According to r2SCAN+rVV10, the reaction C6H6N* + NH3 → aniline + NH2* at a full inhibitor layer of aniline (bound by aniline → C6H6N* + ½ H2; 2.0 per nm²) on bare W(110) (1.48 nm² cell) (remark: the reference surface relaxed to a lower form) has a lower bound on ν_imag of the transition state of 948 cm⁻¹ and a zero-point correction to the activation energy measured from the separated reactants of 0.03 eV.